Q: What does PBEsol+DMFT give for CaNi2AgZn2 (P-3m1)?
A: The largest persistent d-electron local moment in the paramagnet is 0.050 μB, the largest instantaneous d-shell magnetic moment is 0.875 μB and the quasiparticle mass enhancement is 1.167.

Q: What does PBEsol+DMFT give for RuIrNi2Al4 (Pmm2)?
A: The largest persistent d-electron local moment in the paramagnet is 0.098 μB, the largest instantaneous d-shell magnetic moment is 1.348 μB and the quasiparticle mass enhancement is 1.177.

Q: What does PBEsol+DMFT give for YMn2Ga2 (I4/mmm) (remark: not the ground state)?
A: The largest persistent d-electron local moment in the paramagnet is 3.426 μB and the largest instantaneous d-shell magnetic moment is 3.607 μB.

Task: estimate the PBEsol+DMFT result for CrPtS2 (R-3m).
Answer: largest persistent d-electron local moment in the paramagnet 0.957 μB, largest instantaneous d-shell magnetic moment 2.122 μB and quasiparticle mass enhancement 1.751

Q: What does PBEsol+DMFT give for WPd3Cu2 (P4/mmm)?
A: The largest persistent d-electron local moment in the paramagnet is 0.000 μB, the largest instantaneous d-shell magnetic moment is 0.751 μB and the quasiparticle mass enhancement is 1.011.

Task: estimate the PBEsol+DMFT result for TiO2 (Pmmn).
Answer: largest persistent d-electron local moment in the paramagnet 0.038 μB and largest instantaneous d-shell magnetic moment 1.181 μB

Task: estimate the PBEsol+DMFT result for VW (Fd-3m).
Answer: largest persistent d-electron local moment in the paramagnet 0.215 μB, largest instantaneous d-shell magnetic moment 1.852 μB and quasiparticle mass enhancement 1.205

Q: What does PBEsol+DMFT give for MgZrCo (Cmcm) (external pressure of 3 GPa)?
A: The largest persistent d-electron local moment in the paramagnet is 0.110 μB, the largest instantaneous d-shell magnetic moment is 1.407 μB and the quasiparticle mass enhancement is 1.159.

Task: estimate the PBEsol+DMFT result for Mn3NiAs (P-4m2) (on the lattice of Mn3PtAs).
Answer: largest persistent d-electron local moment in the paramagnet 3.413 μB and largest instantaneous d-shell magnetic moment 3.607 μB

Q: What does PBEsol+DMFT give for Mo (Im-3m)?
A: The largest persistent d-electron local moment in the paramagnet is 0.067 μB, the largest instantaneous d-shell magnetic moment is 1.750 μB and the quasiparticle mass enhancement is 1.101.

Q: What does PBEsol+DMFT give for KLaTi2O6 (C2/m) (+2% uniaxial strain along [010])?
A: The largest persistent d-electron local moment in the paramagnet is 0.030 μB and the largest instantaneous d-shell magnetic moment is 1.201 μB.

Task: estimate the PBEsol+DMFT result for FeB2 (P6/mmm).
Answer: largest persistent d-electron local moment in the paramagnet 0.413 μB, largest instantaneous d-shell magnetic moment 1.696 μB and quasiparticle mass enhancement 1.498